Computed values

(10-13) grain boundary in Ru with interstitial O at site 1 and substitutional O at the tight site by PET-MAD (a learned potential) => energy of segregation per defect -1.19 eV, GB energy -1.09 J/m^2, excess volume Vex 0.977 angstrom
N hopping along Si¹⁺-B(for O)-As(for Si³⁺) at a Si(001)/SiO2 interface, model B (across 31: Si-O-Si 167°) at +8.5% strain with charge +1 by HSE06 (CP2K, on relaxed structures, mesh: 1) => energy after the jump minus energy before -0.169 eV, E_mig 2.60 eV